Simulation summary

| crystal | functional | remark | result |
|---|---|---|---|
| a-Si0.59Ba0.28Mg0.13O0.75N0.56 | r2SCAN with HSE06's shift | a learned potential made the glass | calculated Tauc gap energy ET 4.23 eV; n (λ = 633 nm) 1.828 |
| a-TiO2–La2O3–Al2O3 (57.1 mol% TiO2, 24.3 mol% La2O3, 18.6 mol% Al2O3) | r2SCAN with HSE06's shift | a learned potential made the glass | calculated Tauc gap energy ET 4.51 eV; n (λ = 633 nm) 2.074 |
| a-Si0.87B0.13O1.07N0.58 | r2SCAN with HSE06's shift | a learned potential made the glass | calculated Tauc gap energy ET 5.06 eV; n (λ = 633 nm) 1.644 |
| a-In2O3–ZnO–WO3 (29.9 mol% In2O3, 45.5 mol% ZnO, 24.7 mol% WO3) | r2SCAN with HSE06's shift | a learned potential made the glass | calculated Tauc gap energy ET 3.15 eV; n (λ = 633 nm) 2.090 |
| amorphous Bi55Zr23Ta22 oxide | r2SCAN with HSE06's shift | a learned potential made the glass | calculated Tauc gap energy ET 3.80 eV; n (λ = 633 nm) 2.269 |
| amorphous Ga30Si11Te59 | r2SCAN with HSE06's shift | a learned potential made the glass; this method failed a lab check: Tauc gap, between like materials | calculated Tauc gap energy ET 1.15 eV |
| a-Al2O3–HfO2–TiO2 (24.2 mol% Al2O3, 41 mol% HfO2, 34.8 mol% TiO2) | r2SCAN with HSE06's shift | a learned potential made the glass | calculated Tauc gap energy ET 4.44 eV; n (λ = 633 nm) 2.054 |
| a-Ta2O5–La2O3 (77 mol% Ta2O5, 23 mol% La2O3) | r2SCAN with HSE06's shift | a learned potential made the glass | calculated Tauc gap energy ET 4.78 eV; n (λ = 633 nm) 2.093 |
| a-ZrO2–La2O3–TiO2 (69.7 mol% ZrO2, 12.4 mol% La2O3, 18 mol% TiO2) | r2SCAN with HSE06's shift | a learned potential made the glass | calculated Tauc gap energy ET 4.56 eV; n (λ = 633 nm) 2.180 |
| a-B2O3–SiO2–P2O5 (34.1 mol% B2O3, 48.5 mol% SiO2, 17.4 mol% P2O5) | r2SCAN with HSE06's shift | a learned potential made the glass | calculated Tauc gap energy ET 7.67 eV; n (λ = 633 nm) 1.469 |
| a-Ge18Te82 (at.%) | r2SCAN with HSE06's shift | a learned potential made the glass; this method failed a lab check: Tauc gap, between like materials | calculated Tauc gap energy ET 0.605 eV |
| a-La0.47Hf0.3Al0.23O0.66N0.66 | r2SCAN with HSE06's shift | a learned potential made the glass | calculated Tauc gap energy ET 3.24 eV; n (λ = 633 nm) 2.306 |
| a-Al2O3–ZrO2–TiO2 (46 mol% Al2O3, 43.8 mol% ZrO2, 10.2 mol% TiO2) | r2SCAN with HSE06's shift | a learned potential made the glass | calculated Tauc gap energy ET 4.46 eV; n (λ = 633 nm) 1.921 |
| a-Sb51Se49 (at.%) | r2SCAN with HSE06's shift | a learned potential made the glass; this method failed a lab check: Tauc gap, between like materials | calculated Tauc gap energy ET 0.863 eV |
| a-Ge32As14Te30Se24 (at.%) | r2SCAN with HSE06's shift | a learned potential made the glass; this method failed a lab check: Tauc gap, between like materials | calculated Tauc gap energy ET 0.787 eV |
| a-SiO2–B2O3–ZnO (65.9 mol% SiO2, 22 mol% B2O3, 12.2 mol% ZnO) | r2SCAN with HSE06's shift | a learned potential made the glass | calculated Tauc gap energy ET 6.28 eV; n (λ = 633 nm) 1.506 |
| a-HfO2–Al2O3 (95.3 mol% HfO2, 4.7 mol% Al2O3) | r2SCAN with HSE06's shift | a learned potential made the glass | calculated Tauc gap energy ET 5.53 eV; n (λ = 633 nm) 2.049 |
| a-ZrO2–PbO–La2O3–TeO2 (32 mol% ZrO2, 23.2 mol% PbO, 10.5 mol% La2O3, 34.3 mol% TeO2) | r2SCAN with HSE06's shift | a learned potential made the glass | calculated Tauc gap energy ET 3.54 eV; n (λ = 633 nm) 2.111 |
| a-Ta2O5–SiO2–HfO2 (28.2 mol% Ta2O5, 47.4 mol% SiO2, 24.4 mol% HfO2) | r2SCAN with HSE06's shift | a learned potential made the glass | calculated Tauc gap energy ET 5.02 eV; n (λ = 633 nm) 1.851 |
| a-Ge12Si7Sb45Se36 (at.%) | r2SCAN with HSE06's shift | a learned potential made the glass; this method failed a lab check: Tauc gap, between like materials | calculated Tauc gap energy ET 0.597 eV |
| amorphous Hf54Si24Al11Ti11 oxide | r2SCAN with HSE06's shift | a learned potential made the glass | calculated Tauc gap energy ET 4.27 eV; n (λ = 633 nm) 1.922 |
| a-CaO–SiO2–Al2O3 (44.9 mol% CaO, 42.7 mol% SiO2, 12.4 mol% Al2O3) | r2SCAN with HSE06's shift | a learned potential made the glass | calculated Tauc gap energy ET 6.05 eV; n (λ = 633 nm) 1.628 |
| a-SiO2–SrO–Al2O3 (69.5 mol% SiO2, 25.3 mol% SrO, 5.3 mol% Al2O3) | r2SCAN with HSE06's shift | a learned potential made the glass | calculated Tauc gap energy ET 6.66 eV; n (λ = 633 nm) 1.571 |
| amorphous La60Si33Te7 oxide | r2SCAN with HSE06's shift | a learned potential made the glass | calculated Tauc gap energy ET 4.92 eV; n (λ = 633 nm) 1.900 |
| SiAlO$_x$N$_y$ glass (Si:Al = 80:20, O:N = 25:75) | r2SCAN with HSE06's shift | a learned potential made the glass | calculated Tauc gap energy ET 4.71 eV; n (λ = 633 nm) 1.915 |
| amorphous Bi44Ge5Te51 oxide | r2SCAN with HSE06's shift | a learned potential made the glass | calculated Tauc gap energy ET 3.55 eV; n (λ = 633 nm) 2.282 |
| a-Al2O3–MgO (66.7 mol% Al2O3, 33.3 mol% MgO) | r2SCAN with HSE06's shift | a learned potential made the glass | calculated Tauc gap energy ET 5.15 eV; n (λ = 633 nm) 1.662 |
| a-Al2O3–HfO2–TiO2 (51.5 mol% Al2O3, 28.8 mol% HfO2, 19.7 mol% TiO2) | r2SCAN with HSE06's shift | a learned potential made the glass | calculated Tauc gap energy ET 4.38 eV; n (λ = 633 nm) 1.880 |
| a-HfO2–SiO2–ZrO2–Ta2O5 (39.6 mol% HfO2, 29.2 mol% SiO2, 27.1 mol% ZrO2, 4.2 mol% Ta2O5) | r2SCAN with HSE06's shift | a learned potential made the glass | calculated Tauc gap energy ET 5.34 eV; n (λ = 633 nm) 1.940 |
| amorphous Al47Si31Hf22 oxide | r2SCAN with HSE06's shift | a learned potential made the glass | calculated Tauc gap energy ET 5.87 eV; n (λ = 633 nm) 1.722 |
| a-Ta2O5–TiO2–SiO2 (34.2 mol% Ta2O5, 48.3 mol% TiO2, 17.4 mol% SiO2) | r2SCAN with HSE06's shift | a learned potential made the glass | calculated Tauc gap energy ET 4.36 eV; n (λ = 633 nm) 2.139 |
| a-Ta2O5–Sc2O3 (65 mol% Ta2O5, 35 mol% Sc2O3) | r2SCAN with HSE06's shift | a learned potential made the glass | calculated Tauc gap energy ET 4.82 eV; n (λ = 633 nm) 2.129 |